First-principles data

PdAu2Sn4 [C2/m], (010) surface, 4.2 Å film by PBEsol → work function 4.6 eV
BiPd8Pt2 [C2/m], (100) surface, 6.9 Å thick film by LDA → work function 5.5 eV
PdPt3 [P6_3/mmc], (0001) surface, 7.0 Å thick film by PBEsol → work function 5.8 eV
ScAgZnAl [F-43m], (110) surface, 4.5 Å film by HSE06 → work function 4.1 eV
Ta4Ir [I4/m], (100) surface, 3.6 Å film by BEEF-vdW → work function 4.1 eV
CuNpPO [P4/nmm], (100) surface, 7.4 Å thick film by optPBE-vdW → work function 4.0 eV
Co4RuZr5 [P4/mmm], (110) surface, 9.0 Å thick film by HSEsol (remark: doubtful) → work function 4.1 eV
Cu2AgY3 [P4/mmm], (110) surface, 7.4 Å thick film by r2SCAN → work function 3.2 eV